Simulation summary

Crystal & Symmetry & Method & Remark & E_f [eV per atom] & experiment \\
\hline
Cs2HAuI6 & I4/mmm, #139 & r2SCAN & - & -0.9 & - \\
V3SiO & Cmcm, #63 & r2SCAN & - & -1.1 & - \\
TaPt6Ni2 & C2/m, #12 & PBEsol & - & -0.4 & - \\
Al4Fe2IrRh & P4/mmm, #123 & r2SCAN & doubtful: it includes the strain energy of another functional's geometry & -0.6 & - \\
PbZrSi2O7 & C2, #5 & HSE06 & - & -2.8 & - \\
Na2UF8 & I4/mmm, #139 & PBEsol & - & -3.1 & - \\
ReMo3S2Se4Te2 & P3m1, #156 & GAM & doubtful: it includes the strain energy of another functional's geometry & -0.1 & - \\
CsTaBr6 & C2/m, #12 & LDA & doubtful: it includes the strain energy of another functional's geometry & -1.4 & - \\
ScTa2Al4 & I4/mmm, #139 & PBEsol & - & -0.3 & - \\
Mn4CuTe8 & F-43m, #216 & mBEEF & doubtful: it includes the strain energy of another functional's geometry & -0.3 & - \\
MgPd6Al & P4/mmm & r2SCAN & - & -0.5 & - \\
zinc-blende CoN & - & MACE-MPA-0 (machine-learned potential) & - & 0.1 & - \\
Cu4In3Sn3 & P3m1, #156 & PBEsol & - & 0.0 & - \\
MoW3Te8 & Cc & rVV10 & - & 0.0 & - \\
CuMn2NbO6 & R3, #146 & r2SCAN+rVV10 & - & -2.1 & - \\
L12 ZrPt3 & Pm-3m, #221 & OFR2 & - & -1.1 & ZrPt3 (P63/mmc): formation enthalpy = -552 kJ/mol (298 K) \\
BS & P63/mmc, #194 & BEEF-vdW & - & 1.0 & - \\
HfTi3SiC2 & Cmcm, #63 & HSE06 & - & -0.9 & - \\
KLaHf2O6 & P4/mmm, #123 & LDA & doubtful: it includes the strain energy of another functional's geometry & -3.6 & - \\
Au2Cu & Cmcm, #63 & optB88-vdW & doubtful: it includes the strain energy of another functional's geometry & 0.0 & - \\
AuGaClBr3 & P1, #1 & PET-OMAD-S (machine-learned potential) & - & -0.7 & - \\
Co3Cu3Al2 & Amm2, #38 & PBEsol & - & -0.2 & - \\
In2SbSe & R-3m, #166 & r2SCAN & doubtful: it includes the strain energy of another functional's geometry & -0.3 & - \\
Hf6Zn4CdSi & Cmmm, #65 & HSE06 & - & -0.2 & - \\